crystal, symmetry, system, method, remark, result
BaSr2Sc2O6 (barium strontium scandium oxide), I4/mmm, "(101) surface plane, 8.0 Å slab", HSE06 hybrid DFT, -, surface energy 0.66 J/m²
ordered AgBr0.5Cl1.5, Pm, "2D sheet, 5-layer stack", HSE06+D3(BJ), doubtful, work function 7.22 eV
intermetallic CaPd2InGa, P4/nmm, -, r2SCAN meta-GGA, -, density of states within about 0.2 eV of the Fermi level 0.467 states/eV per atom
intermetallic PdNiIn2Bi, P3m1, "(11-20) surface plane, 6.7 Å slab", r²SCAN+rVV10, -, density of states within about 0.2 eV of the Fermi level 0.500 states/eV per atom
LaPtGe2, P21/m, -, SCAN+rVV10, -, density of states within about 0.4 eV of the Fermi level 0.370 states/eV per atom
Ra2CaSeO6, Fm-3m, "(110) surface plane, 8.8 Å slab", r2SCAN meta-GGA, -, ionization potential 5.07 eV
intermetallic Ti6PdBi, Pm-3, "substitutional lead on the bismuth site (Pb_{Bi}), on 1 of 4 sublattice sites", r2SCAN meta-GGA, -, substitution energy 0.16 eV
intermetallic Ag3Hg, Pm-3m, -, DFT (PBEsol), -, density of states within about 0.4 eV of the Fermi level 0.270 states/eV per atom
ordered Sn0.4Ge0.6Se0.2Te0.8, Cm, "neutral tellurium vacancy (V_{Te}) (site 3 of 4), 30-site supercell", r2SCAN meta-GGA, -, calculated widest gap near the Fermi level 0.246 eV; calculated gap between filled and empty levels 0.000 eV
ordered In0.6Al0.4P, Cm, "(010) surface plane, 6.1 Å slab", DFT (PBEsol), -, ionization potential 5.45 eV
ordered Mg0.2Zn0.8Se0.2Te0.5S0.3, Pm, -, HSE06 hybrid DFT, doubtful: it includes the strain energy of another functional's geometry, energy of mixing from MgZn4SeTe4 and MgZn4SeS4 in the R3m structure 18.05 meV/atom
HfTiTe6, P1, -, r²SCAN+D3(BJ), -, formation energy -0.65 eV per atom
Ti4TaRu3Al2, P4mm, -, HSE06 hybrid DFT, -, density of states within about 0.2 eV of the Fermi level 0.729 states/eV per atom
YPd6Zn5, Cmmm, -, r2SCAN meta-GGA, -, formation energy -0.63 eV per atom
intermetallic Mg3IrAu2, P4/mmm, "(110) surface plane, 8.8 Å slab", optB86b-vdW, doubtful, density of states within about 0.2 eV of the Fermi level 0.450 states/eV per atom
ordered In0.5Ga0.5P0.75As0.25, Cm, "(010) surface plane, 6.0 Å slab", HISS, -, ionization potential 6.13 eV